Computed values

tetragonal Ta2Ru5Co [P4/mmm, No. 123], (100) in-plane biaxial strain of +3%, no out-of-plane cell relaxation / r2SCAN / mean distance to the nearest neighbour 2.728 Å / shortest distance from Ru to its first shell of neighbours 2.714 Å / longest distance from Ru to its first shell of neighbours 2.829 Å